Calculations on Al randomly substituted for Ni in Ni2Al3 in P-3m1 (30% of Ni sites, equivalent to 12.0 per 100 total lattice sites) with LDA on PBEsol geometries (remark: many defects may have changed form on relaxing) yield a density of states at the Fermi level of 0.33 states/(eV atom).